{"formula": "WMn2Pt", "sg": "P4/mmm", "xc": "PBEsol+SOC", "net moment [μB/atom]": 0.47}
{"formula": "CdMn2NAs", "sg": "Cmcm", "xc": "SOGGA", "net moment [μB/atom]": 0.00}
{"formula": "cubic MnFe7", "sg": "Fm-3m, cubic", "case": "in the MnNi7 lattice", "xc": "TM", "net moment [μB/atom]": 0.97}
{"formula": "rhombohedral SrFeF6", "sg": "R-3, rhombohedral", "xc": "DFT (r2SCAN)", "remark": "doubtful: two programs disagree under PBEsol", "net moment [μB/atom]": 0.50}
{"formula": "cubic Gd3ScO", "sg": "Pm-3m, cubic", "xc": "sX-LDA", "remark": "not the ground state", "net moment [μB/atom]": 4.97}
{"formula": "ilmenite-type MnNiO3", "sg": "R-3", "xc": "DFT (PBEsol)", "net moment [μB/atom]": 0.20, "experiment": "saturation moment per atom 0.152 μB (0 K)"}
{"formula": "Mn2Co3Al", "sg": "Cmmm", "xc": "BEEF-vdW", "net moment [μB/atom]": 1.35}
{"formula": "Cu3Au-type Ni3Mn", "case": "in the Ni3Pd lattice", "xc": "DFT (r2SCAN)", "net moment [μB/atom]": 1.40, "experiment": "unstrained Ni0.75Mn0.25 (Pm-3m): saturation moment per atom 1.02 μB (atomically ordered)"}